Computed values

## bare W(110), reaction [O]* + Mo(CO)6 → [O]Mo(CO)5* + CO at a full inhibitor layer of CF3COOH (bound by CF3COOH → C2OF3* + O* + ½ H2; 3.4 per nm²), 1.48 nm² cell, gas at 10 Pa
transition-state theory on optB88-vdW//r2SCAN+rVV10 results
remark: not checked against measurements; with estimated vibrations
Arrhenius activation energy of desorption of the gaseous product (250 °C): 0.63 eV
log10 of the rate constant of desorption of the gaseous product in s⁻¹ (250 °C): 11.9

## gas-phase ligand exchange between Si(CH3)3(N(CH3)2) and BH3 to give SiH(CH3)2(N(CH3)2) and BH2CH3
r2SCAN-D4//ωB97X-D3(BJ) results
remark: not checked against measurements
activation enthalpy at 298 K (from separated reactants, singlet path): 23.5 kJ/mol

## GaAs (F-43m) at a substitutional Mg doping level of 3.4×10²⁰ cm⁻³ (Ga-site dopant fraction x = 1.56%), periodic array of neutral dopants, at the undoped r2SCAN lattice, no spin-orbit coupling
r²SCAN results
remark: the same calculation in HSE06 missed its lab check
rise of the absorption edge (undoped host with as many holes in rigid bands): 0.284 eV
optical effective mass (undoped host with as many holes in rigid bands): 0.396 m_e
unscreened plasma energy (undoped host with as many holes in rigid bands): 1.09 eV

## clean Au(111), ordered monolayer of the thiol C11H24S (R-SH → RS* + ½ H2, R = undecyl), 3.92 molecules per nm², 2 per cell
optB88-vdW on rev-vdW-DF2 geometries results
remark: not checked against measurements; noisy by about 0.05 eV; without the herringbone reconstruction
work function of the uncoated surface: 5.51 eV